Computed values

| Formula | Space group | Functional | Remark | B_0 [GPa] |
|---|---|---|---|---|
| SrPb2SnO | P4/mmm, no. 123 | DFT (r2SCAN) | - | 56 |
| Sn3TeSe8 | R-3m | rVV10 | - | 30 |
| La2Yb2Se5S | Cm, no. 8 | MACE-MPA-0 (machine-learned potential) | doubtful: it relaxed to a cell whose proportions differ from the given one's by over 8% | 46 |
| CaPbSn2Te2S2 | Imma | MACE-MPA-0 (machine-learned potential) | - | 43 |
| HfZrAs2S2 | Imm2, no. 44 | DFT (PBEsol) | - | 114 |
| Ba3Sr2CaO6 | C2, no. 5 | rigid-ion Morse (force field) | - | 68 |
| Mg2Zr2Ti | I4/mmm, no. 139 | DFT (PBEsol) | - | 68 |
| CsRbSr2Sb2 | P4mm, no. 99 | optB88-vdW | - | 17 |
| Ti2Au2AlIn | Amm2, no. 38 | SevenNet-0 (machine-learned potential) | - | 141 |
| BaIn2P2 | C2/m, no. 12 | DFT (PBEsol) | - | 53 |
| Ca4O3F2 | C2/m, no. 12 | SevenNet-0+D3(BJ) (machine-learned potential) | - | 73 |
| Ti6GaN | R-3, no. 148 | PET-MAD-S 1.6 (machine-learned potential) | - | 122 |
| InAl3GaP3As2 | Cm, no. 8 | PET-MAD-S 1.6 (machine-learned potential) | - | 71 |
| Sc2Se2Te | Immm, no. 71 | MACE-MPA-0 (machine-learned potential) | - | 36 |
| PdRhRu12 | P2/m, no. 10 | MACE-MPA-0 (machine-learned potential) | - | 300 |
| V5Rh4Pd | P4/mmm | DFT (PBEsol) | - | 250 |
| cubic Ca3PCl3 | - | DFT (PBEsol) | - | 44 |
| Co8BC3 | C2/m, no. 12 | DFT (PBEsol) | doubtful: it relaxed to a cell whose proportions differ from the given one's by over 8% | 279 |
| Y2Sc2Ag7Hg | P1, no. 1 | PET-OMat-S (machine-learned potential) | - | 77 |
| Sr2TiNbB8 | Immm, no. 71 | PET-OMat-S (machine-learned potential) | - | 169 |
| FePdPt3 | Cm | EAM (force field) | - | 276 |
| Na3SeH | Pm-3m | PBEsol+D3(BJ) | - | 34 |
| W3MoN4 | Pmn21 | DFT (PBEsol) | - | 398 |
| Ti5AuIn4 | P4/mmm, no. 123 | PET-MAD-S 1.6 (machine-learned potential) | - | 97 |